tetragonal YbGa4 (#139) / r²SCAN / interband part of Im ε(ω) at a photon energy of 3 eV 27 / interband part of Im ε(ω) at a photon energy of 5 eV 5.8
RbCmS2 (P63/mmc) / r²SCAN+rVV10 shifted to the HSE06 gap / absorption threshold for vertical transitions at α = 1 μm⁻¹ 3.17 eV / computed onset energy in excess of the band gap Eg 0.05 eV / absorption threshold for vertical transitions at α = 10 μm⁻¹ 3.46 eV / α at 589 nm (direct transitions only) 0.00 per μm / ideal solar cell efficiency η (thickness L = 0.5 μm, direct absorption) 2.9 %
monoclinic AlH2P3O10 (#14) / r²SCAN / Al 3p PDOS per atom integrated over occupied states 0.7 / centre of gravity of the occupied Al 3p states with respect to the top of the valence band -5.21 eV / H 1s PDOS per atom integrated over occupied states 0.4 / centre of gravity of the occupied H 1s states with respect to the top of the valence band -7.30 eV / P 3p PDOS per atom integrated over occupied states 1.1 / centre of gravity of the occupied P 3p states with respect to the top of the valence band -5.58 eV
rhombohedral TaBSe (#166) / r²SCAN+rVV10 / ħω_p (intraband, unscreened) 2.93 eV / minimum unscreened ħω_p over polarizations 0.59 eV / ħω of the lowest plasmon 22.88 eV / fraction of incident sunlight absorbed by an opaque specimen 55 % / luminous transmittance of a 10 nm thick film 38 % / bandwidth of hyperbolic dispersion 0.06 eV
cubic K2NaInH6 (#225) / HSE / computed E_gap 2.2 eV
AgPb(BF4)F2 (P1) / r²SCAN+rVV10 / computed minimum vertical band gap in the presence of SOC 3.41 eV
tetragonal RuIr8 (#139) / r²SCAN / G 244 GPa / modulus of elasticity 603 GPa / negative ratio of transverse to axial strain 0.23 / volumetric mass density 21.4 g/cm3 / bulk modulus under hydrostatic loading 376 GPa / universal anisotropy index (5G_V/GR + KV/KR − 6) 0.18
hexagonal Fr3Sb (#194) / r²SCAN+rVV10 / main component Vzz of the EFG tensor at Sb 2.86 ×10²¹ V/m² / antimony electric field gradient (EFG) asymmetry parameter 0.00 / absolute value of the nuclear quadrupole coupling constant of antimony 37.5 MHz / highest zero-field quadrupole resonance frequency of the Sb nuclei 11.3 MHz
tetragonal Sr2Au3In4Sn (#115) / r²SCAN / volumetric mass density 8.68 g/cm3
Y5Pd2Al (I4/mcm) / r²SCAN / aluminum site moment 0.05 μB
orthorhombic BaAg2InGe (#44) / r²SCAN / ε′(633 nm) 5.2 / absorptive part ε2 of the complex permittivity for 633 nm light 17
trigonal ordered Ba1.5Ca0.5CoO4 (#164) / r²SCAN+U / hole effective mass mh* in the (001) plane 4.6 m₀ / hole effective mass along c 7.1 m₀
orthorhombic Cs2AgHgBr5 (#36) / r²SCAN+rVV10 / Br 4p PDOS per atom integrated over occupied states 5.6 / centre of gravity of the occupied Br 4p states with respect to the top of the valence band -1.65 eV
tetragonal CaPd7Sb2 (#139) / r²SCAN / interband part of Im ε(ω) at a photon energy of 3 eV 10 / interband part of Im ε(ω) at a photon energy of 5 eV 5.6
tetragonal La4Ag2N (#139) / r²SCAN / mean atomic volume 28 Å³ per atom
tetragonal Ti3Ni4Bi4 (#121) / r²SCAN / pressure derivative of the band gap 1.9 meV/GPa / computed band gap volume deformation potential -0.21 eV / computed dE_g^dir/d ln V -1.14 eV / bulk modulus under hydrostatic loading 109 GPa